Simulation summary

Q: What does DFT (r2SCAN) give for CsBiTe₂ in No. 160?
A: The average electron effective mass is 0.17 mₑ.

Q: What does hybrid DFT (HSE06) give for chalcopyrite MgSiAs₂?
A: The average electron effective mass is 0.33 mₑ.